{"formula": "bare Mo(110)", "case": "surface Mo atom (bonded to 10 Mo, and to C of the adsorbate; level with the adsorbate-free surface's top heavy atom) beside intact adsorbed Mo(C6H6)2, coverage 0.89 per nm²", "xc": "r2SCAN ΔSCF on r2SCAN+rVV10 geometries", "remark": "its lab check passed, but had no case like this; partly dissociated, with a bond stretched by over 18%; at best metastable, as a reacted form is lower", "core-level Mo 3d5/2 binding energy (from the Fermi level, calibrated to one measured line) [eV]": 227.76, "core-level Mo 3d5/2 binding-energy shift (relative to the substrate's own line) [eV]": -0.13, "initial-state part of the Mo 3d5/2 shift (relative to the substrate's own line) [eV]": -0.02, "final-state (screening) part of the Mo 3d5/2 shift (relative to the substrate's own line) [eV]": -0.11}